Computed values

* orthorhombic VSnO$_{4}$ [Pmc2$_{1}$]: r2SCAN-L largest spin moment on one atom 1.027 μB
* LiVPO5 [Aem2]: PBEsol largest spin moment on one atom 0.974 μB, energy relative to the Pnma structure 37.66 meV/atom
* hexagonal MoReTe$_{4}$ [P$\bar{6}$m2]: PBEsol+SOC largest spin moment on one atom 0.011 μB
* WNi7 [Fm-3m], +2.4% uniaxial strain along [111]: LDA (remark: doubtful) largest spin moment on one atom 0.000 μB